Task: estimate the PET-MAD-S 1.6 (machine-learned potential) result for Nb4As3N in C2.
Answer: average volume per atom 16.0 Å³/atom

Q: What does PET-MAD-S 1.6 (machine-learned potential) give for SiGe9 in Cm?
A: The average volume per atom is 22.6 Å³/atom.

Q: What does LDA give for MnP-type PtSi (100) (d_slab = 11.3 Å) (remark: doubtful: it includes the strain energy of another functional's geometry)?
A: The surface energy γ is 1.87 J/m^2.

Task: estimate the GGA-PBE result for Sn5Sb (010) in No. 8 (d_slab = 6.0 Å).
Answer: vacuum work function 4.05 eV